Calculated properties

According to DFT (PBEsol), the yttrium scandium aluminum nitride YScAl2N4 [Cmmm, orthorhombic] has a heat of formation of -1.35 eV/atom.